Computed values

## amorphous indium-gallium oxide (1:5 In:Ga), Ga atom (bonded to 5 O; 3.37 Å from the defect) at an O vacancy holding one H (charge -1; as H on metal; the missing O was bonded to 1 In and 2 Ga; nearest metals Ga at 1.7 Å, In at 1.9 Å, Ga at 2.1 Å, Ga at 3.1 Å and Ga at 3.6 Å)
LAK on r2SCAN geometries results
remark: such values missed their lab check; a learned potential made the glass; metals trap two of the electrons, and in HSE06 such forms are almost never as stable as charge +1
quadrupole interaction constant C_Q of the ⁷¹Ga nucleus: -11.7 MHz

## amorphous In-Ga-Zn-O (In:Ga:Zn = 2:1:2), In atom (bonded to 5 O; 3.38 Å from the defect) at an O vacancy (charge +2; the missing O was bonded to 3 In; nearest metals In at 2.3 Å, In at 2.4 Å, In at 2.5 Å, Zn at 3.2 Å and In at 3.4 Å)
LAK on r2SCAN geometries results
remark: such values missed their lab check, which had only other elements; a learned potential made the glass; includes a lasting rearrangement of the glass
¹¹⁵In quadrupolar coupling constant C_Q: -286 MHz

## amorphous Al₂O₃ with 7.2 OH groups/nm², O atom (bonded to C and Ti; one of 2 alike) of intact adsorbed Ti(OiPr)4, 0.45 nm⁻² coverage
HSE06 ΔSCF on r2SCAN+rVV10 geometries results
remark: not checked against measurements; one small patch, and a learned potential made the glass; the surface is metastable, as it has a lower form; a bond of the surface opens
core-electron binding-energy shift of O 1s relative to O bonded to C and Ti in Ti(OiPr)4 vapour: 0.40 eV

## subsurface P interstitial in Mo(111), 1.9 P nm⁻², minimum-energy site for 2.15 Å ≤ depth ≤ 4.3 Å
BEEF-vdW on rescaled rev-vdW-DF2 geometries results
remark: the same calculation in rev-vdW-DF2 missed its lab check on pure metals; run without spin, though it may be magnetic; metastable, as a structure with a displaced host atom lies over 1 eV lower
solution energy of phosphorus with respect to gaseous PH₃ less 3/2 H₂ (exothermic negative): 3.04 eV
relative energy (on-surface phosphorus taken as zero): 5.48 eV

## amorphous indium-zinc oxide (2:1 In:Zn), O atom (bonded to 2 In and 2 Zn at 1.94 to 2.40 Å), quenched structure 5, no defects
HSE06 on r2SCAN geometries results
remark: such values missed their lab check; a learned potential made the glass
¹⁷O C_Q: -2.73 MHz

## W substitution at Mo paired with a neighbouring H adatom, free-standing 2D 2H-MoTe₂
r2SCAN+rVV10 results
remark: the same atoms are lower as another defect; not checked against measurements
E_bind for neutral pair from neutral constituents (energy cost of separating the pair): 0.00 eV

## amorphous In-Ga-Zn-O (In:Ga:Zn = 3:1:1), In atom (bonded to 6 O at 2.09 to 2.27 Å), quenched structure 5, no defects
r²SCAN results
remark: such values missed their lab check, which had only other elements; a learned potential made the glass
¹¹⁵In quadrupolar coupling constant C_Q: -213 MHz
asymmetry ηQ of the quadrupole coupling tensor: 0.35

## wurtzite GaN (space group P63mc), O on N's site next to a vacancy of Ga, net spin 2 μB at charge 0 and 1 μB at charge -1
HSE06 results
remark: the spin is unsure
total mass-weighted distortion ΔQ (0/-1): 1.72 amu^½ Å
largest shift in atomic position between the relaxed 0 and -1 charge states: 0.12 Å

## planar-constrained hexagonal h-AlN doped with Si on 6.25% of cation sites and charge-balanced by 2.08% cation vacancies, in-plane lattice fixed to that of wurtzite (0001) at -1% biaxial strain, one Al₄₄Si₃N₄₈ special quasirandom structure
r²SCAN results
remark: not checked against measurements
energy relative to the wurtzite film: 484.1 meV per formula unit

## the reaction SiClF2* → SiClF* + F* on Si-terminated HfSi(210) (axes b < c < a)
RPBE//rev-vdW-DF2 results
remark: not checked against measurements
ΔE of reaction with adsorbates at infinite separation: -0.13 eV

## reaction Ru(cymene)(tmm)* → Ru(cymene)* + tmm* on Ru(0001) precovered with 5.0 H per nm², 1.59 nm² cell, cymene: p-cymene, tmm: trimethylenemethane
r2SCAN+rVV10//rev-vdW-DF2 results
remark: the same calculation in rev-vdW-DF2 missed its lab check on clean surfaces' barriers; the search may have missed a lower arrangement of the layer; any barrier to entering the layer is left out; DFT didn't follow the whole path
apparent activation barrier, referenced to the gas-phase reactant: -1.08 eV

## dissociative electron attachment to gas-phase SeH(NiPr₂) yielding Se(NiPr₂)⁻ + H
CCSD(T)//ωB97X-D3(BJ) results
remark: not checked against measurements
thermochemical onset at 0 K: 1.25 eV

## germanium (100)-(2×1) surface with one SH group and one hydrogen atom per dimer and the groups lined up on one side of the row, band of the Ge-S stretch of SH bonded to Ge (mixed with the Ge-S stretch of S bonded to Ge and Si; 2 modes per cell) at the reacting site after the step S-H* + SiMe3(NMe2) → S-SiMe3* + HNMe2, simulation cell of 1.3 nm²
PBEsol results
remark: not checked against measurements; the product may have lower forms; rough, from few k-points
IR band intensity per simulation cell (sum over both field directions parallel to the surface): 24 km/mol

## otherwise clean GaP(110), reaction Al(CH3)2* → AlCH3* + CH3* (decomposition of an adsorbed fragment; the group's CH3 moves to a surface Ga atom that is bonded to its site, and its Al atom bonds to a surface P atom that is two bonds from its site) at two bonded surface atoms (Ga-CH3 and P-Al(CH3)2), simulation cell of area 1.25 nm²
r2SCAN+rVV10 results
remark: the surface rearranged as it relaxed
TS bond length of the new C-Ga bond: 2.02 Å
TS bond length of the new Al-P bond: 2.38 Å
TS bond length of the scissile Al-C bond: 2.71 Å

## amorphous indium-zinc oxide (1:1 In:Zn), In atom (neighbours O at 2.13, 2.14, 2.15, 2.15, 2.27 and 2.51 Å; nearest metal In at 3.24 Å; 2.68 Å from the defect) at interstitial H (charge +1; as a hydroxyl; nearest metals In at 2.6 Å, In at 2.7 Å, In at 2.7 Å, In at 2.8 Å and In at 2.9 Å)
HSE06 on r2SCAN geometries results
remark: such values missed their lab check, which had only other elements; a learned potential made the glass
¹¹⁵In quadrupolar coupling constant C_Q: 239 MHz
asymmetry ηQ of the quadrupole coupling tensor: 0.54

## bare β-Si3N4(10-10), O atom (bonded to C, and to Si of the surface) of intact adsorbed acetic acid, coverage 0.76 per nm²
PBEsol ΔSCF on r2SCAN+rVV10 geometries results
remark: its lab check passed, but had no case like this; at best metastable, as a reacted form is lower; a bond of the surface opens
O 1s core ionization energy (relative to the vacuum level of the surface with no adsorbate, calibrated using one experimental peak): 537.01 eV